Relaxed structures from a DFT study of these cases:
- the etch step (*Ge)GeBr3 + Br(g) → *Ge• + GeBr4(g) (Br• breaking the last Ge-Ge back bond; once the site has reacted with 2 HBr) on Ge(100)-(2×1), with one H on each dimer atom
- the etch step Br(g) → Br (on its neighbour Ge), with none of the surface's bonds parted (the first reaction of Br• near the Ge-Ge back bond of (*Ge)GeBr3; once the site has reacted with 2 HBr) on Ge(100)-(2×1), with one H on each dimer atom

They can include metastable forms and reference structures, such as a clean host or a free molecule. Learned potentials proposed many of the starting structures, and made any amorphous part.

A slab (BrGe56H23), relaxed in r2SCAN+rVV10 with the first 32 atoms held:
80
Lattice="11.3135 0 0 0 11.3135 0 0 0 25" pbc="T T F"
H 3.677 0.849 6.007
H 9.331 0.846 6
H 4.808 1.98 6.007
H 10.467 1.982 6
H 0.846 3.674 6
H 6.505 3.677 6.007
H 1.982 4.811 6
H 7.637 4.808 6.007
H 3.674 6.503 6
H 9.334 6.505 6.007
H 4.811 7.639 6
H 10.465 7.637 6.007
H 0.849 9.334 6.007
H 6.503 9.331 6
H 1.98 10.465 6.007
H 7.639 10.467 6
Ge 2.828 0 6.937
Ge 8.485 0 6.937
Ge 0 2.828 6.937
Ge 5.657 2.828 6.937
Ge 2.828 5.657 6.937
Ge 8.485 5.657 6.937
Ge 0 8.485 6.937
Ge 5.657 8.485 6.937
Ge 1.414 1.414 8.352
Ge 7.071 1.414 8.352
Ge 4.243 4.243 8.352
Ge 9.899 4.243 8.352
Ge 1.414 7.071 8.352
Ge 7.071 7.071 8.352
Ge 4.243 9.899 8.352
Ge 9.899 9.899 8.352
Ge 11.292 0.022 9.759
Ge 8.509 2.805 9.758
Ge 2.807 2.851 9.758
Ge 0.021 5.635 9.756
Ge 5.634 5.679 9.758
Ge 2.849 8.464 9.758
Ge 8.463 8.507 9.758
Ge 5.679 11.293 9.755
Ge 4.242 1.413 11.083
Ge 7.072 4.241 11.082
Ge 9.9 7.072 11.083
Ge 1.414 9.899 11.086
Ge 1.41 4.242 11.25
Ge 7.071 9.903 11.25
Ge 9.9 1.413 11.257
Ge 4.242 7.072 11.253
Ge 2.829 -0.001 12.447
Ge 5.661 2.825 12.445
Ge 8.488 5.652 12.444
Ge 0 8.484 12.448
Ge 0.004 2.827 12.715
Ge 2.818 5.662 12.708
Ge 5.651 8.495 12.708
Ge 8.487 11.309 12.715
Ge 1.499 1.329 14.005
Ge 6.988 1.489 14.006
Ge 4.297 4.147 13.99
Ge 9.824 4.326 14.007
Ge 7.166 7.016 13.989
Ge 1.33 7.155 14.009
Ge 9.984 9.814 14.006
Ge 4.158 9.983 14.008
Ge 6.197 5.116 15.194
Ge 5.125 0.53 15.27
Ge 3.357 2.292 15.273
Ge 7.968 3.344 15.262
Ge 10.783 6.188 15.271
Ge 9.021 7.955 15.273
Ge 2.3 9.013 15.27
Ge 0.534 10.779 15.264
H 5.505 0.153 16.71
H 2.978 2.684 16.709
H 8.305 3.008 16.722
H 11.161 5.808 16.712
H 8.627 8.334 16.708
H 2.678 8.635 16.71
H 0.153 11.16 16.704
Br 5.597 5.716 17.383

A slab (Br2Ge56H24), relaxed in r2SCAN+rVV10 with the first 32 atoms held:
82
Lattice="11.3135 0 0 0 11.3135 0 0 0 25" pbc="T T F"
H 3.677 0.849 6.007
H 9.331 0.846 6
H 4.808 1.98 6.007
H 10.467 1.982 6
H 0.846 3.674 6
H 6.505 3.677 6.007
H 1.982 4.811 6
H 7.637 4.808 6.007
H 3.674 6.503 6
H 9.334 6.505 6.007
H 4.811 7.639 6
H 10.465 7.637 6.007
H 0.849 9.334 6.007
H 6.503 9.331 6
H 1.98 10.465 6.007
H 7.639 10.467 6
Ge 2.828 0 6.937
Ge 8.485 0 6.937
Ge 0 2.828 6.937
Ge 5.657 2.828 6.937
Ge 2.828 5.657 6.937
Ge 8.485 5.657 6.937
Ge 0 8.485 6.937
Ge 5.657 8.485 6.937
Ge 1.414 1.414 8.352
Ge 7.071 1.414 8.352
Ge 4.243 4.243 8.352
Ge 9.899 4.243 8.352
Ge 1.414 7.071 8.352
Ge 7.071 7.071 8.352
Ge 4.243 9.899 8.352
Ge 9.899 9.899 8.352
Ge 0.008 5.643 9.75
Ge 5.67 11.306 9.749
Ge 11.287 0.026 9.763
Ge 2.836 2.843 9.758
Ge 8.513 2.8 9.761
Ge 5.629 5.685 9.765
Ge 2.847 8.466 9.759
Ge 8.471 8.477 9.758
Ge 4.281 1.435 11.128
Ge 7.071 4.242 11.081
Ge 9.878 7.032 11.129
Ge 1.412 9.901 11.086
Ge 1.433 4.262 11.192
Ge 7.052 9.881 11.191
Ge 9.898 1.416 11.269
Ge 4.235 7.079 11.264
Ge 2.837 0.009 12.443
Ge 11.305 8.476 12.443
Ge 5.716 2.861 12.52
Ge 8.45 5.598 12.522
Ge 0.043 2.888 12.651
Ge 2.784 5.678 12.701
Ge 5.636 8.532 12.698
Ge 8.427 11.27 12.651
Ge 1.493 1.37 13.951
Ge 7.014 1.435 14.033
Ge 4.24 4.146 13.989
Ge 9.878 4.3 14.034
Ge 7.164 7.078 13.988
Ge 1.315 7.18 14.034
Ge 9.944 9.82 13.95
Ge 4.134 9.999 14.033
H 9.962 1.352 14.905
Ge 8.893 2.419 15.231
Ge 0.463 10.85 15.178
Ge 5.117 0.535 15.297
Ge 3.336 2.284 15.285
Ge 5.697 5.618 15.284
Ge 10.777 6.197 15.299
Ge 9.028 7.979 15.284
Ge 2.208 9.106 15.26
H 0.081 11.231 16.618
H 5.481 0.161 16.742
H 2.941 2.691 16.712
H 11.151 5.834 16.743
Br 4.353 6.94 16.659
H 8.622 8.374 16.711
H 8.85 2.46 16.753
H 2.438 8.88 16.758
Br 6.873 4.47 16.947

A slab (Br3Ge56H25), relaxed in r2SCAN+rVV10 with the first 32 atoms held:
84
Lattice="11.3135 0 0 0 11.3135 0 0 0 25" pbc="T T F"
H 3.677 0.849 6.007
H 9.331 0.846 6
H 4.808 1.98 6.007
H 10.467 1.982 6
H 0.846 3.674 6
H 6.505 3.677 6.007
H 1.982 4.811 6
H 7.637 4.808 6.007
H 3.674 6.503 6
H 9.334 6.505 6.007
H 4.811 7.639 6
H 10.465 7.637 6.007
H 0.849 9.334 6.007
H 6.503 9.331 6
H 1.98 10.465 6.007
H 7.639 10.467 6
Ge 2.828 0 6.937
Ge 8.485 0 6.937
Ge 0 2.828 6.937
Ge 5.657 2.828 6.937
Ge 2.828 5.657 6.937
Ge 8.485 5.657 6.937
Ge 0 8.485 6.937
Ge 5.657 8.485 6.937
Ge 1.414 1.414 8.352
Ge 7.071 1.414 8.352
Ge 4.243 4.243 8.352
Ge 9.899 4.243 8.352
Ge 1.414 7.071 8.352
Ge 7.071 7.071 8.352
Ge 4.243 9.899 8.352
Ge 9.899 9.899 8.352
Ge 0.029 5.635 9.743
Ge 5.668 0.013 9.776
Ge 11.289 0.021 9.754
Ge 2.837 2.843 9.766
Ge 8.5 2.798 9.758
Ge 5.621 5.679 9.759
Ge 2.847 8.452 9.753
Ge 8.465 8.498 9.753
Ge 7.065 4.249 11.08
Ge 9.917 7.064 11.072
Ge 1.418 9.894 11.067
Ge 9.892 1.409 11.248
Ge 4.277 1.475 11.179
Ge 1.431 4.238 11.216
Ge 7.052 9.893 11.218
Ge 4.222 7.057 11.263
Ge 8.508 5.629 12.41
Ge 11.31 8.489 12.438
Ge 2.841 11.29 12.432
Ge 5.727 2.92 12.607
Ge 0.031 2.836 12.655
Ge 2.762 5.675 12.738
Ge 5.637 8.491 12.675
Ge 8.453 11.293 12.676
Ge 1.444 1.273 13.939
Ge 9.863 4.304 13.945
Ge 7.175 7.012 13.876
Ge 1.281 7.169 14.043
Ge 9.933 9.798 13.968
Ge 4.146 9.95 14.006
Ge 7.031 1.452 14.058
Ge 4.141 4.122 14.114
H 6.388 5.924 14.625
Ge 8.956 7.949 15.225
Ge 0.468 10.767 15.228
Ge 5.128 0.477 15.273
Ge 3.272 2.138 15.279
Ge 10.706 6.194 15.252
Ge 2.256 9.037 15.277
Ge 8.569 2.82 15.359
H 9.561 1.886 16.068
H 7.849 3.648 16.416
Ge 4.547 5.229 16.367
H 5.473 0.097 16.72
H 2.851 2.444 16.716
H 10.955 5.821 16.716
H 8.558 8.344 16.652
H 2.595 8.708 16.732
H 0.101 11.191 16.658
Br 5.397 7.342 16.945
Br 2.358 5.408 17.176
Br 5.529 3.771 17.907

A slab (Ge55H25), relaxed in r2SCAN+rVV10 with the first 32 atoms held:
80
Lattice="11.3135 0 0 0 11.3135 0 0 0 25" pbc="T T F"
H 3.677 0.849 6.007
H 9.331 0.846 6
H 4.808 1.98 6.007
H 10.467 1.982 6
H 0.846 3.674 6
H 6.505 3.677 6.007
H 1.982 4.811 6
H 7.637 4.808 6.007
H 3.674 6.503 6
H 9.334 6.505 6.007
H 4.811 7.639 6
H 10.465 7.637 6.007
H 0.849 9.334 6.007
H 6.503 9.331 6
H 1.98 10.465 6.007
H 7.639 10.467 6
Ge 2.828 0 6.937
Ge 8.485 0 6.937
Ge 0 2.828 6.937
Ge 5.657 2.828 6.937
Ge 2.828 5.657 6.937
Ge 8.485 5.657 6.937
Ge 0 8.485 6.937
Ge 5.657 8.485 6.937
Ge 1.414 1.414 8.352
Ge 7.071 1.414 8.352
Ge 4.243 4.243 8.352
Ge 9.899 4.243 8.352
Ge 1.414 7.071 8.352
Ge 7.071 7.071 8.352
Ge 4.243 9.899 8.352
Ge 9.899 9.899 8.352
Ge 11.292 0.025 9.758
Ge 2.825 2.846 9.764
Ge 8.509 2.803 9.76
Ge 0.012 5.64 9.761
Ge 5.63 5.683 9.763
Ge 2.85 8.463 9.757
Ge 8.469 8.491 9.759
Ge 5.677 11.306 9.762
Ge 4.268 1.442 11.124
Ge 7.058 4.229 11.079
Ge 9.876 7.044 11.116
Ge 1.412 9.9 11.078
Ge 1.425 4.24 11.224
Ge 7.071 9.896 11.217
Ge 9.902 1.411 11.255
Ge 4.225 7.066 11.258
Ge 2.833 0.008 12.443
Ge 11.308 8.481 12.44
Ge 5.663 2.901 12.538
Ge 8.444 5.613 12.488
Ge 0.029 2.84 12.692
Ge 2.838 5.626 12.732
Ge 5.656 8.507 12.683
Ge 8.471 11.29 12.689
Ge 1.506 1.341 13.99
Ge 7.006 1.464 13.997
Ge 9.847 4.298 14.001
Ge 7.127 7.023 13.981
Ge 1.332 7.146 13.984
Ge 9.97 9.808 13.988
Ge 4.162 9.986 13.993
Ge 4.37 4.256 14.117
H 6.201 6.063 14.806
Ge 2.295 9.011 15.245
Ge 5.132 0.523 15.267
Ge 3.386 2.309 15.273
Ge 10.787 6.184 15.256
Ge 9.011 7.941 15.264
Ge 0.532 10.778 15.25
Ge 8.418 2.887 15.376
H 9.298 2.021 16.289
H 7.54 3.768 16.276
H 5.519 0.123 16.702
H 2.955 2.59 16.723
H 11.164 5.811 16.7
H 8.643 8.329 16.706
H 2.672 8.634 16.688
H 0.153 11.15 16.694

A slab (Ge55H25, net moment 1 μB), relaxed in r2SCAN+rVV10 with the first 32 atoms held:
80
Lattice="11.3135 0 0 0 11.3135 0 0 0 25" pbc="T T F"
H 3.677 0.848 6.007
H 9.331 0.846 6
H 4.808 1.98 6.007
H 10.467 1.982 6
H 0.846 3.674 6
H 6.505 3.677 6.007
H 1.982 4.811 6
H 7.637 4.808 6.007
H 3.674 6.503 6
H 9.334 6.505 6.007
H 4.811 7.639 6
H 10.465 7.637 6.007
H 0.848 9.334 6.007
H 6.503 9.331 6
H 1.98 10.465 6.007
H 7.639 10.467 6
Ge 2.828 0 6.937
Ge 8.485 0 6.937
Ge 0 2.828 6.937
Ge 5.657 2.828 6.937
Ge 2.828 5.657 6.937
Ge 8.485 5.657 6.937
Ge 0 8.485 6.937
Ge 5.657 8.485 6.937
Ge 1.414 1.414 8.352
Ge 7.071 1.414 8.352
Ge 4.243 4.243 8.352
Ge 9.899 4.243 8.352
Ge 1.414 7.071 8.352
Ge 7.071 7.071 8.352
Ge 4.243 9.899 8.352
Ge 9.899 9.899 8.352
Ge 11.291 0.024 9.756
Ge 2.823 2.847 9.76
Ge 8.51 2.803 9.759
Ge 0.007 5.642 9.76
Ge 5.631 5.683 9.759
Ge 2.852 8.462 9.756
Ge 8.469 8.491 9.758
Ge 5.676 11.305 9.759
Ge 4.266 1.438 11.12
Ge 7.065 4.238 11.078
Ge 9.873 7.045 11.121
Ge 1.413 9.899 11.076
Ge 1.418 4.241 11.221
Ge 7.072 9.896 11.218
Ge 9.902 1.411 11.256
Ge 4.238 7.072 11.256
Ge 2.831 0.004 12.439
Ge 11.308 8.484 12.438
Ge 5.684 2.881 12.515
Ge 8.445 5.615 12.497
Ge 0.026 2.839 12.689
Ge 2.816 5.65 12.704
Ge 5.661 8.512 12.684
Ge 8.476 11.289 12.686
Ge 1.498 1.332 13.989
Ge 7.013 1.461 13.999
Ge 4.297 4.192 14.041
Ge 9.85 4.299 14.004
Ge 7.147 7.047 13.988
Ge 1.328 7.154 13.988
Ge 9.98 9.815 13.991
Ge 4.161 9.986 13.991
H 6.265 6.142 14.881
Ge 2.296 9.016 15.247
Ge 5.132 0.523 15.261
Ge 3.366 2.287 15.27
Ge 10.785 6.188 15.257
Ge 9.023 7.958 15.262
Ge 0.53 10.781 15.25
Ge 8.417 2.89 15.379
H 9.291 2.023 16.297
H 7.535 3.77 16.275
H 5.51 0.132 16.701
H 2.955 2.611 16.716
H 11.165 5.82 16.701
H 8.649 8.339 16.703
H 2.673 8.639 16.69
H 0.153 11.155 16.694

A slab (Br3Ge56H25), relaxed in r2SCAN+rVV10 with the first 32 atoms held:
84
Lattice="11.3135 0 0 0 11.3135 0 0 0 27.5" pbc="T T F"
H 3.677 0.849 6.007
H 9.331 0.846 6
H 4.808 1.98 6.007
H 10.467 1.982 6
H 0.846 3.674 6
H 6.505 3.677 6.007
H 1.982 4.811 6
H 7.637 4.808 6.007
H 3.674 6.503 6
H 9.334 6.505 6.007
H 4.811 7.639 6
H 10.465 7.637 6.007
H 0.849 9.334 6.007
H 6.503 9.331 6
H 1.98 10.465 6.007
H 7.639 10.467 6
Ge 2.828 0 6.937
Ge 8.485 0 6.937
Ge 0 2.828 6.937
Ge 5.657 2.828 6.937
Ge 2.828 5.657 6.937
Ge 8.485 5.657 6.937
Ge 0 8.485 6.937
Ge 5.657 8.485 6.937
Ge 1.414 1.414 8.352
Ge 7.071 1.414 8.352
Ge 4.243 4.243 8.352
Ge 9.899 4.243 8.352
Ge 1.414 7.071 8.352
Ge 7.071 7.071 8.352
Ge 4.243 9.899 8.352
Ge 9.899 9.899 8.352
Ge 0.029 5.635 9.743
Ge 5.668 0.013 9.776
Ge 11.289 0.021 9.754
Ge 2.837 2.843 9.766
Ge 8.5 2.798 9.758
Ge 5.621 5.679 9.76
Ge 2.847 8.452 9.753
Ge 8.465 8.498 9.753
Ge 7.065 4.249 11.08
Ge 9.917 7.064 11.072
Ge 1.418 9.894 11.067
Ge 9.892 1.409 11.248
Ge 4.277 1.475 11.179
Ge 1.431 4.238 11.216
Ge 7.052 9.893 11.218
Ge 4.222 7.057 11.263
Ge 8.508 5.629 12.41
Ge 11.31 8.489 12.438
Ge 2.841 11.29 12.432
Ge 5.727 2.92 12.607
Ge 0.031 2.836 12.655
Ge 2.762 5.675 12.738
Ge 5.637 8.491 12.676
Ge 8.453 11.292 12.677
Ge 1.444 1.273 13.939
Ge 9.863 4.303 13.945
Ge 7.175 7.012 13.876
Ge 1.281 7.169 14.043
Ge 9.933 9.798 13.968
Ge 4.146 9.95 14.006
Ge 7.031 1.452 14.058
Ge 4.141 4.121 14.114
H 6.388 5.924 14.625
Ge 8.956 7.948 15.225
Ge 0.468 10.767 15.228
Ge 5.128 0.477 15.273
Ge 3.272 2.138 15.279
Ge 10.706 6.193 15.252
Ge 2.256 9.037 15.277
Ge 8.569 2.82 15.359
H 9.561 1.885 16.068
H 7.849 3.647 16.417
Ge 4.547 5.229 16.367
H 5.473 0.096 16.721
H 2.851 2.444 16.716
H 10.955 5.821 16.716
H 8.558 8.344 16.652
H 2.595 8.708 16.732
H 0.101 11.191 16.658
Br 5.397 7.342 16.945
Br 2.358 5.408 17.176
Br 5.529 3.771 17.907

A slab (Br4Ge56H25), relaxed in r2SCAN+rVV10 with the first 32 atoms held:
85
Lattice="11.3135 0 0 0 11.3135 0 0 0 27.5" pbc="T T F"
H 3.677 0.849 6.007
H 9.331 0.846 6
H 4.808 1.98 6.007
H 10.467 1.982 6
H 0.846 3.674 6
H 6.505 3.677 6.007
H 1.982 4.811 6
H 7.637 4.808 6.007
H 3.674 6.503 6
H 9.334 6.505 6.007
H 4.811 7.639 6
H 10.465 7.637 6.007
H 0.849 9.334 6.007
H 6.503 9.331 6
H 1.98 10.465 6.007
H 7.639 10.467 6
Ge 2.828 0 6.937
Ge 8.485 0 6.937
Ge 0 2.828 6.937
Ge 5.657 2.828 6.937
Ge 2.828 5.657 6.937
Ge 8.485 5.657 6.937
Ge 0 8.485 6.937
Ge 5.657 8.485 6.937
Ge 1.414 1.414 8.352
Ge 7.071 1.414 8.352
Ge 4.243 4.243 8.352
Ge 9.899 4.243 8.352
Ge 1.414 7.071 8.352
Ge 7.071 7.071 8.352
Ge 4.243 9.899 8.352
Ge 9.899 9.899 8.352
Ge 0.025 5.632 9.746
Ge 5.667 0.014 9.782
Ge 11.292 0.026 9.756
Ge 2.826 2.847 9.764
Ge 8.506 2.796 9.765
Ge 5.627 5.684 9.759
Ge 2.85 8.459 9.758
Ge 8.471 8.487 9.766
Ge 7.057 4.239 11.076
Ge 9.91 7.033 11.099
Ge 1.421 9.903 11.069
Ge 4.262 1.47 11.169
Ge 1.415 4.236 11.216
Ge 7.048 9.89 11.219
Ge 9.9 1.407 11.258
Ge 4.226 7.06 11.26
Ge 11.309 8.493 12.428
Ge 8.496 5.583 12.457
Ge 2.837 11.305 12.454
Ge 5.713 2.928 12.602
Ge 8.439 0.005 12.69
Ge 0.036 2.833 12.697
Ge 2.753 5.674 12.718
Ge 5.645 8.491 12.695
Ge 7.196 7.019 13.898
Ge 1.467 1.292 13.994
Ge 9.865 4.274 14.04
Ge 1.292 7.175 14.013
Ge 9.942 9.819 13.95
Ge 4.16 9.966 14.006
Ge 7.055 1.527 14.059
Ge 4.132 4.152 14.097
H 6.433 5.928 14.669
Ge 8.984 7.977 15.225
Ge 0.478 10.761 15.239
Ge 5.161 0.522 15.27
Ge 3.306 2.177 15.318
Ge 10.733 6.227 15.279
Ge 2.26 9.04 15.276
H 9.567 1.128 15.384
Ge 9.212 2.581 15.726
Ge 4.607 5.385 16.262
H 8.573 8.377 16.646
H 5.493 0.099 16.71
H 11.04 5.93 16.742
H 2.576 8.689 16.729
H 0.099 11.132 16.676
H 2.933 2.507 16.76
H 8.151 2.754 16.794
Br 5.381 7.545 16.802
Br 11.192 2.947 17.071
Br 2.517 5.45 17.29
Br 5.894 3.987 17.612

A slab (Br4Ge56H25), relaxed in r2SCAN+rVV10 with the first 32 atoms held:
85
Lattice="11.3135 0 0 0 11.3135 0 0 0 27.5" pbc="T T F"
H 3.677 0.849 6.007
H 9.331 0.846 6
H 4.808 1.98 6.007
H 10.467 1.982 6
H 0.846 3.674 6
H 6.505 3.677 6.007
H 1.982 4.811 6
H 7.637 4.808 6.007
H 3.674 6.503 6
H 9.334 6.505 6.007
H 4.811 7.639 6
H 10.465 7.637 6.007
H 0.849 9.334 6.007
H 6.503 9.331 6
H 1.98 10.465 6.007
H 7.639 10.467 6
Ge 2.828 0 6.937
Ge 8.485 0 6.937
Ge 0 2.828 6.937
Ge 5.657 2.828 6.937
Ge 2.828 5.657 6.937
Ge 8.485 5.657 6.937
Ge 0 8.485 6.937
Ge 5.657 8.485 6.937
Ge 1.414 1.414 8.352
Ge 7.071 1.414 8.352
Ge 4.243 4.243 8.352
Ge 9.899 4.243 8.352
Ge 1.414 7.071 8.352
Ge 7.071 7.071 8.352
Ge 4.243 9.899 8.352
Ge 9.899 9.899 8.352
Ge 0.027 5.636 9.745
Ge 5.657 0.012 9.788
Ge 11.298 0.023 9.752
Ge 2.846 2.824 9.768
Ge 8.509 2.799 9.76
Ge 5.626 5.686 9.756
Ge 2.851 8.455 9.76
Ge 8.453 8.506 9.762
Ge 7.072 4.255 11.069
Ge 9.916 7.067 11.071
Ge 1.428 9.907 11.072
Ge 9.906 1.405 11.243
Ge 4.267 1.456 11.214
Ge 1.424 4.219 11.189
Ge 7.021 9.884 11.239
Ge 4.216 7.045 11.264
Ge 8.513 5.64 12.413
Ge 0.016 8.502 12.442
Ge 2.827 11.268 12.511
Ge 5.726 2.945 12.593
Ge 0.048 2.833 12.669
Ge 2.738 5.664 12.714
Ge 5.605 8.472 12.732
Ge 8.454 11.296 12.653
Ge 9.887 4.322 13.93
Ge 7.183 7.003 13.906
Ge 9.922 9.803 13.949
Ge 1.444 1.288 14.009
Ge 7.053 1.476 14.004
Ge 1.334 7.206 14.014
Ge 4.123 4.128 14.09
Ge 4.116 9.927 14.121
H 6.446 5.896 14.68
Ge 10.748 6.237 15.237
Ge 8.97 7.96 15.229
Ge 5.192 0.513 15.281
Ge 3.314 2.153 15.316
Ge 8.602 2.814 15.34
Ge 0.337 10.847 15.296
Ge 2.271 9.377 15.766
H 9.602 1.856 15.999
Ge 4.523 5.308 16.304
H 7.895 3.604 16.433
H 2.127 8.13 16.634
H 11.145 0.032 16.654
H 5.68 0.213 16.698
H 2.935 2.531 16.741
H 10.957 5.825 16.697
H 8.574 8.363 16.654
Br 5.233 7.492 16.814
Br 2.347 5.364 17.169
Br 2.961 10.75 17.667
Br 5.621 3.964 17.86

A slab (Ge55H25, net moment 1 μB), relaxed in r2SCAN+rVV10 with the first 32 atoms held:
80
Lattice="11.3135 0 0 0 11.3135 0 0 0 27.5" pbc="T T F"
H 3.677 0.848 6.007
H 9.331 0.846 6
H 4.808 1.98 6.007
H 10.467 1.982 6
H 0.846 3.674 6
H 6.505 3.677 6.007
H 1.982 4.811 6
H 7.637 4.808 6.007
H 3.674 6.503 6
H 9.334 6.505 6.007
H 4.811 7.639 6
H 10.465 7.637 6.007
H 0.848 9.334 6.007
H 6.503 9.331 6
H 1.98 10.465 6.007
H 7.639 10.467 6
Ge 2.828 0 6.937
Ge 8.485 0 6.937
Ge 0 2.828 6.937
Ge 5.657 2.828 6.937
Ge 2.828 5.657 6.937
Ge 8.485 5.657 6.937
Ge 0 8.485 6.937
Ge 5.657 8.485 6.937
Ge 1.414 1.414 8.352
Ge 7.071 1.414 8.352
Ge 4.243 4.243 8.352
Ge 9.899 4.243 8.352
Ge 1.414 7.071 8.352
Ge 7.071 7.071 8.352
Ge 4.243 9.899 8.352
Ge 9.899 9.899 8.352
Ge 11.291 0.024 9.756
Ge 2.823 2.847 9.76
Ge 8.51 2.803 9.759
Ge 0.007 5.642 9.76
Ge 5.631 5.683 9.759
Ge 2.852 8.462 9.756
Ge 8.469 8.491 9.758
Ge 5.676 11.305 9.759
Ge 4.266 1.438 11.12
Ge 7.065 4.238 11.078
Ge 9.873 7.045 11.121
Ge 1.413 9.899 11.076
Ge 1.418 4.241 11.221
Ge 7.072 9.896 11.218
Ge 9.902 1.411 11.256
Ge 4.238 7.072 11.256
Ge 2.831 0.004 12.439
Ge 11.308 8.484 12.438
Ge 5.684 2.881 12.515
Ge 8.445 5.615 12.497
Ge 0.026 2.839 12.689
Ge 2.816 5.65 12.704
Ge 5.661 8.512 12.684
Ge 8.476 11.289 12.686
Ge 1.498 1.332 13.989
Ge 7.013 1.461 13.999
Ge 4.297 4.192 14.041
Ge 9.85 4.299 14.004
Ge 7.147 7.047 13.988
Ge 1.328 7.154 13.988
Ge 9.98 9.815 13.991
Ge 4.161 9.986 13.991
H 6.265 6.142 14.881
Ge 2.296 9.016 15.247
Ge 5.132 0.523 15.261
Ge 3.366 2.287 15.27
Ge 10.785 6.188 15.257
Ge 9.023 7.958 15.262
Ge 0.53 10.781 15.25
Ge 8.417 2.89 15.379
H 9.291 2.023 16.297
H 7.535 3.77 16.275
H 5.509 0.132 16.701
H 2.955 2.611 16.716
H 11.165 5.82 16.701
H 8.649 8.339 16.703
H 2.673 8.639 16.69
H 0.153 11.155 16.694

A slab (Ge55H25), relaxed in r2SCAN+rVV10 with the first 32 atoms held:
80
Lattice="11.3135 0 0 0 11.3135 0 0 0 27.5" pbc="T T F"
H 3.677 0.849 6.007
H 9.331 0.846 6
H 4.808 1.98 6.007
H 10.467 1.982 6
H 0.846 3.674 6
H 6.505 3.677 6.007
H 1.982 4.811 6
H 7.637 4.808 6.007
H 3.674 6.503 6
H 9.334 6.505 6.007
H 4.811 7.639 6
H 10.465 7.637 6.007
H 0.849 9.334 6.007
H 6.503 9.331 6
H 1.98 10.465 6.007
H 7.639 10.467 6
Ge 2.828 0 6.937
Ge 8.485 0 6.937
Ge 0 2.828 6.937
Ge 5.657 2.828 6.937
Ge 2.828 5.657 6.937
Ge 8.485 5.657 6.937
Ge 0 8.485 6.937
Ge 5.657 8.485 6.937
Ge 1.414 1.414 8.352
Ge 7.071 1.414 8.352
Ge 4.243 4.243 8.352
Ge 9.899 4.243 8.352
Ge 1.414 7.071 8.352
Ge 7.071 7.071 8.352
Ge 4.243 9.899 8.352
Ge 9.899 9.899 8.352
Ge 11.291 0.025 9.759
Ge 2.825 2.845 9.764
Ge 8.509 2.803 9.76
Ge 0.012 5.641 9.761
Ge 5.629 5.683 9.764
Ge 2.849 8.464 9.757
Ge 8.468 8.491 9.759
Ge 5.677 11.306 9.762
Ge 4.267 1.442 11.126
Ge 7.058 4.229 11.079
Ge 9.877 7.045 11.116
Ge 1.412 9.9 11.079
Ge 1.425 4.24 11.225
Ge 7.071 9.896 11.218
Ge 9.902 1.411 11.256
Ge 4.224 7.067 11.259
Ge 2.832 0.008 12.445
Ge 11.307 8.482 12.442
Ge 5.663 2.9 12.539
Ge 8.444 5.613 12.487
Ge 0.029 2.84 12.693
Ge 2.836 5.628 12.733
Ge 5.654 8.506 12.684
Ge 8.47 11.29 12.69
Ge 1.504 1.34 13.991
Ge 7.006 1.464 13.998
Ge 9.847 4.299 14
Ge 7.125 7.021 13.978
Ge 1.33 7.147 13.987
Ge 9.967 9.808 13.99
Ge 4.161 9.985 13.996
Ge 4.368 4.256 14.117
H 6.197 6.055 14.798
Ge 2.293 9.011 15.248
Ge 5.132 0.523 15.269
Ge 3.385 2.308 15.275
Ge 10.785 6.182 15.257
Ge 9.007 7.938 15.266
Ge 0.529 10.778 15.253
Ge 8.417 2.888 15.375
H 9.298 2.021 16.288
H 7.539 3.768 16.275
H 5.519 0.124 16.704
H 2.955 2.589 16.726
H 11.161 5.808 16.701
H 8.639 8.325 16.708
H 2.671 8.635 16.691
H 0.152 11.15 16.698
